the aqueous cleavage of the Sc-N bond of ScCl2(H2O)-NHSc(OH)2(H2O) (a cluster model of ScN) by HF2⁻, 3 further explicit waters, etchant at 1 mol/L, a path on which the metal first binds the new group by ωB97M-V/SMD//B3LYP-D4 (remark: this method missed its lab check; no saddle was found, so a constrained structure stands in for it; includes the metal's uptake of water; the metal may hold too few waters; forms with a further bridge, which can be much lower, were left out) => ΔEel(TS3, Sc–N cleavage + H transfer) vs. separated reactants -190.1 kJ/mol
HF2⁻-induced splitting of Y(OH)F(H2O)-OY(OH)2(H2O) (Y2O3 model cluster) at its Y–O bond under aqueous conditions, 3 additional explicit water molecules, 1 M etchant, pathway in which the metal first binds the incoming group by ωB97M-V/SMD//B3LYP-D4 (remark: this method missed its lab check; includes the metal's uptake of water; the metal may hold too few waters; forms with a further bridge, which can be much lower, were left out) => electronic energy of the third transition state relative to the separated reactants (Y-O forms and Y-O breaks) -176.0 kJ/mol